Simulation summary

Ru substituting for Cu at the (211) twin boundary in θ-CuAl2, substituting on the most open Cu site, one solute atom per 0.74 nm²
functional: DFT-r2SCAN
remark: not checked against measurements
energy change on moving the solute from a substitutional site in bulk CuAl2 to the segregation site: -0.35 eV